{"formula": "O_i point defect near the interface of a-La2O3 on a-SiO2", "case": "amorphous La2O3 layer, 1.8 Å away from interface 1, bonded to 4 lanthanum atom(s) when the charge is +2 and 4 when it is -2", "xc": "HISS", "remark": "one site in one model; the defect moves or rebonds away from this site; not converged with the cell's size; its depth differs with its charge; the same calculation in HSE06 missed its lab check", "ε(+2/0) − E_VBM, a-La2O3 [eV]": 1.77}
{"formula": "an O vacancy near the interface of amorphous La2O3 on amorphous HfO2", "case": "1.3 Å into the amorphous HfO2 from interface 1, at a site bonded to 3 Hf + 1 La", "xc": "r2SCAN meta-GGA", "remark": "one site in one model; a metastable level in HSE06; the glass itself may hold the carrier; a nearby site is lower; a lower state of another sort isn't counted; includes a wider rearrangement of the stack; the same calculation in HSE06 missed its lab check", "ε(+1/0) − E_VBM, a-La2O3 [eV]": 2.75}